Task: estimate the vdW-DF3-opt2 result for rock-salt AgF (Fm-3m).
Answer: TO phonon at Γ 186 cm⁻¹
Experiment gives it a zone-centre TO phonon of 5.1 THz (NaCl structure).

Task: estimate the r2SCANh result for Bi₂Nb₂O₉Sr (Cmc2₁, No. 36) (remark: the highest polar mode's).
Answer: TO phonon at Γ 903 cm⁻¹

Q: What does vdW-DF-cx give for lime (CaO)?
A: The TO phonon at Γ is 281 cm⁻¹.
In experiments on it, the zone-centre TO phonon is 286 cm⁻¹ (cubic, infrared reflectance).

Task: estimate the r2SCAN0 result for wurtzite CdSe (P6₃mc, No. 186) (remark: the highest polar mode's).
Answer: TO phonon at Γ 169 cm⁻¹
Experimentally, it has a zone-centre TO phonon of 174.8 cm⁻¹ (wurtzite, single crystal, 300 K, 785 nm excitation, Raman scattering).

Q: What does B3LYP give for Cs2HfF6 (P-3m1) (remark: the highest polar mode's)?
A: The TO phonon at Γ is 458 cm⁻¹.

Q: What does r2SCAN+rVV10 give for ilmenite-type MnO₃Ti (remark: the highest polar mode's)?
A: The TO phonon at Γ is 670 cm⁻¹.

Q: What does r2SCANh give for delafossite CuLaO₂ (R3̄m, No. 166) (remark: the highest polar mode's)?
A: The TO phonon at Γ is 621 cm⁻¹.

Task: estimate the HSE06 result for fluorite O₂Zr.
Answer: TO phonon at Γ 254 cm⁻¹
Measurements on O2Zr (Fm-3m) find a zone-centre TO phonon of 354 cm⁻¹ (fluorite).

Task: estimate the RPBE result for barium hexaferrite (BaFe₁₂O₁₉) (remark: the highest polar mode's).
Answer: TO phonon at Γ 570 cm⁻¹

Q: What does optB88-vdW give for fluorite-type Cl₂Sr (Fm3̄m, No. 225)?
A: The TO phonon at Γ is 143 cm⁻¹.
Experimentally, Cl2Sr (Fm-3m) has a zone-centre TO phonon of 147 cm⁻¹ (fluorite).

Task: estimate the PET-MAD, harmonic, on a structure that the potential relaxed and DFT didn't result for zinc-blende GaN.
Answer: TO phonon at Γ 550 cm⁻¹
In experiments on it, the zone-centre TO phonon is 555 cm⁻¹ (zincblende, 298 K, Raman).

Task: estimate the BLYP result for monoclinic KLuO₈W₂ (remark: the highest polar mode's).
Answer: TO phonon at Γ 873 cm⁻¹

Task: estimate the optB88-vdW result for rock-salt NaCl (Fm-3m).
Answer: TO phonon at Γ 175 cm⁻¹
In experiments on it, the zone-centre TO phonon is 164 cm⁻¹ (300 K, reststrahlen frequency).

Q: What does revPBE give for CdP₂Si (I4̄2d, No. 122) (remark: the highest polar mode's)?
A: The TO phonon at Γ is 451 cm⁻¹.

Q: What does BLYP give for rock-salt KBr (Fm-3m)?
A: The TO phonon at Γ is 92.2 cm⁻¹.
Experiment gives it a zone-centre TO phonon of 113 cm⁻¹ (infrared reflectivity oscillator fit).

Q: What does r2SCAN+D4 give for rock-salt ClK (Fm3̄m, No. 225)?
A: The TO phonon at Γ is 149 cm⁻¹.
Measurements on it find a zone-centre TO phonon of 143 cm⁻¹ (table mostly at 300 K).